DFT results

formula, symmetry, functional, electronic permittivity by r2SCAN
AsNbO5, P4/n, DFT-r2SCAN, 4.07
scheelite-type DyNbO4, -, DFT-r2SCAN, 4.45